We ran DFT (r2SCAN) on double perovskite NbYbBa2O6 and found that its electrons per atom (filled shells, Ba 5p) is 5.9, its band centre from the valence band top (filled shells, Ba 5p) is -11.28 eV, its electrons per atom (filled shells, Yb 5d) is 1.4, its band centre from the valence band top (filled shells, Yb 5d) is -3.09 eV, its electrons per atom (filled shells, Yb 4f) is 13 and its band centre from the valence band top (filled shells, Yb 4f) is -1.32 eV.